N on O's site near the interface of amorphous Al2O3 on ZnO(11-20), 2.3 Å into the ZnO from interface 1
functional: HISS
remark: one site in one model; the same calculation in HSE06 missed its lab check
Fermi level position above the ZnO VBM where the stable charge state changes between +3 and +2: 1.05 eV
Fermi level position above the ZnO VBM where the stable charge state changes between +2 and 0: 1.85 eV
Fermi level position above the ZnO VBM where the stable charge state changes between 0 and -1: 2.15 eV